crystal, space group, theory, remark, result
triclinic IrO(NO3)2, P1, r2SCAN+rVV10, -, maximum local magnetic moment 0.41 Bohr magnetons; magnetization 0.04 T
NiGaSbS4, P2/m, r2SCAN+rVV10, -, "maximum local magnetic moment 1.41 Bohr magnetons; magnetization 0.00 T; lowest energy among non-FM spin configurations, referenced to FM -25 meV per magnetic atom"
Cr3NiB6, Amm2, r2SCAN, the magnetic order is undecided, maximum local magnetic moment 1.91 Bohr magnetons; magnetization 0.00 T; spin polarization ratio at the Fermi energy (absolute value) 0.00 %
monoclinic GdRuO4, Pc, r2SCAN, -, "maximum local magnetic moment 6.83 Bohr magnetons; magnetization 0.00 T; lowest energy among non-FM spin configurations, referenced to FM -57 meV per magnetic atom"